Task: estimate the r2SCAN result for the (111) facet of Zr3Sn (Pm-3m) (7.6 Å film).
Answer: work function 4.0 eV

Q: What does HSE06 give for a neutral Cu-on-Zn antisite (Cu_Zn) (next to 4 Ir and 8 Zn) in Ir2CuZn5 (I4/mmm) (32-atom cell)?
A: The density of states within about 0.4 eV of the Fermi level is 0.245 states/eV per atom.

Q: What does r2SCAN+rVV10 give for a neutral Mg vacancy in Li2MgMnF6 (R3) (40-atom cell)?
A: The net spin moment of the cell is 18 μB and the largest spin moment on one atom is 4.386 μB.

Q: What does LDA give for a neutral B vacancy (V_B) in potassium metaborate (R-3c) (48-atom cell, from the pure elements) (remark: doubtful: it includes the strain energy of another functional's geometry)?
A: The formation energy is 8.8 eV.

Q: What does LDA+SOC give for the (001) facet of UMoC2 (Pnma) (5.5 Å film) (remark: doubtful: it includes the strain energy of another functional's geometry)?
A: The surface energy is 3.4 J/m².

Q: What does PET-OMat-S (machine-learned potential) give for the (100) surface of LaPt3Sb (I4mm) (10.4 Å film)?
A: The surface energy is 0.8 J/m².

Q: What does PBEsol give for the (110) facet of ordered PbSe0.5Te0.5 (Pmn2_1) (12.6 Å film)?
A: The electron affinity is 4.1 eV.

Q: What does HSE06 give for a neutral Sn vacancy (V_Sn) (site 4 of 7) in ordered Sn0.5Ge0.5 (R3m) (42-atom cell)?
A: The density of states within about 0.4 eV of the Fermi level is 0.168 states/eV per atom.

Q: What does LDA give for the (110) surface of Ba2Ca3Ag2 (C2/m) (12.6 Å film)?
A: The density of states within about 0.2 eV of the Fermi level is 0.966 states/eV per atom.

Task: estimate the PBEsol+U+D3(BJ) result for the (100) facet of alpha-sodium monouranate (5.7 Å film).
Answer: ionization potential 5.7 eV

Q: What does r2SCAN give for the (10-10) facet of In5Sn (R32) (8.2 Å film) (remark: doubtful: it includes the strain energy of another functional's geometry)?
A: The surface energy is 0.3 J/m².

Q: What does LDA give for Y3Sb2S (P-3m1)?
A: The density of states within about 0.4 eV of the Fermi level is 0.305 states/eV per atom.

Q: What does r2SCAN+rVV10 give for Ga incorporated on the Al sublattice (Ga_Al) in strontium aluminum niobate (Fm-3m) (1 in 4)?
A: The calculated widest gap near the Fermi level is 3.567 eV and the calculated gap between filled and empty levels is 3.567 eV.

Q: What does HSE06 give for the (100) facet of SrAu2ZnGa (I-4m2) (6.4 Å film)?
A: The calculated band gap is 0.0 eV.

Task: estimate the r2SCAN+D3(BJ)-ATM result for rock-salt strontium polonide.
Answer: calculated band gap 2.0 eV

Task: estimate the PBEsol+DMFT result for PtCoGe (P3m1).
Answer: calculated band gap 0.0 eV

Task: estimate the WC result for CoAg3Al4 (C222).
Answer: density of states within about 0.4 eV of the Fermi level 0.383 states/eV per atom

Q: What does r2SCAN+D3(BJ) give for Fe2NiTe2 (Ibam)?
A: The net magnetic moment is 1.4 μB per atom.

Task: estimate the rVV10 result for ZrTi2NiSi4 (Pm) (remark: doubtful: the average over energy may be far from the value at the Fermi level itself, and can even change the other way).
Answer: density of states within about 0.4 eV of the Fermi level 0.600 states/eV per atom

Task: estimate the MACE-MPA-0 (machine-learned potential) result for Sr2Ni2Sb2N (P-1).
Answer: volume 22 Å³ per atom

Q: What does WC give for the (11-20) surface of Hf4GaSnN2 (P-6m2) (4.8 Å film) (remark: doubtful: it includes the strain energy of another functional's geometry)?
A: The surface energy is 2.0 J/m².

Task: estimate the HSE06 result for the (100) facet of Nb4N5 (I4/m) (3.4 Å film).
Answer: calculated band gap 0.0 eV

Q: What does PBEsol give for La2NiCuO6 (R-3)?
A: The elastic constant C33 is 300.1 GPa, the elastic constant C44 is 71.59 GPa, the Poisson's ratio (Hill average) is 0.365, the longitudinal speed of sound in a polycrystal is 5.841 km/s, the transverse speed of sound in a polycrystal is 2.691 km/s and the elastic Debye temperature is 404.6 K.

Q: What does PBEsol give for a neutral As vacancy (V_As) (site 3 of 3) in ordered AlP0.25As0.75 (Pm) (32-atom cell)?
A: The calculated widest gap near the Fermi level is 0.656 eV and the calculated gap between filled and empty levels is 0.080 eV.